compound & space group & method & maximum on-site magnetic moment [μ_B] & magnetization [T] & min(E_non-FM) − E_FM [meV per magnetic atom] \\
\hline
Cr₂OCl₄ & C2/m, #12 & r2SCAN+U+rVV10 & 2.12 & 0.00 & -155.1 \\